{"compound": "BaSr₂Y₆O₁₂", "space_group": "#174", "system": "(101̄0) facet, terminated by O over O and Sr, from the bulk band edges", "method": "hybrid DFT (HSE06)", "electron affinity [eV]": 1.8}
{"compound": "CdGaSbS", "space_group": "R3m", "system": "Sb vacancy", "method": "hybrid DFT (HSE06)", "remark": "further charges may be stable", "transition level above valence band (+1/-1) [eV]": 0.43, "transition level below conduction band (+1/-1) [eV]": 0.48}
{"compound": "SrTiO3", "space_group": "P4mm", "system": "Sr on Ti's site", "method": "r²SCAN with HSE06 band edges", "remark": "further charges may be stable; By its imaginary polar vibration the perfect crystal would distort at 0 K, and these numbers are for the undistorted form", "zero phonon line (electron capture at charge -1) [eV]": 2.74, "relaxation energy (electron capture at charge -1) [eV]": 1.35, "mean phonon energy (electron capture at charge -1) [meV]": 61, "classical barrier to nonradiative capture (electron capture at charge -1) [eV]": 0.35, "emission peak if radiative (electron capture at charge -1) [eV]": 1.38, "emission width at 300 K (electron capture at charge -1) [eV]": 0.74}
{"compound": "ordered Ca₃Sb₁.₅P₀.₅", "space_group": "#14", "system": "(010) facet, terminated by Ca over Ca and CaSb", "method": "r²SCAN+rVV10", "tensile surface stress averaged over directions [N/m]": -0.2}
{"compound": "orthorhombic Ru₂Si₃", "system": "Al dopant on a Si site, Wyckoff position 8d at (0.18, 0.06, 0.59)", "method": "DD-RSH-CAM", "transition level above valence band (0/-1) [eV]": 0.00, "transition level below conduction band (0/-1) [eV]": 0.87}
{"compound": "Ag₂InAlSe₄", "space_group": "#82", "system": "Cr dopant on an In site, under the most favorable growth conditions for the defect", "method": "r²SCAN+rVV10 with HSE06 band edges", "formation energy with Fermi level at valence band top (charge +1) [eV]": 0.82, "formation energy with Fermi level at valence band top (charge 0) [eV]": 1.31, "formation energy with Fermi level at valence band top (charge -1) [eV]": 2.60, "formation energy with Fermi level at valence band top (charge -2) [eV]": 4.99}
{"compound": "ScAlTeO6", "space_group": "P-31c", "system": "O vacancy", "method": "DD-RSH-CAM", "remark": "further charges may be stable", "transition level above valence band (+2/+1) [eV]": 3.22, "transition level below conduction band (+2/+1) [eV]": 3.93, "transition level above valence band (+1/0) [eV]": 3.38, "transition level below conduction band (+1/0) [eV]": 3.77}
{"compound": "spinel FeRh₂S₄", "system": "(111) facet, terminated by a half layer of Rh over S", "method": "DFT (r2SCAN)", "tensile surface stress averaged over directions [N/m]": -0.7}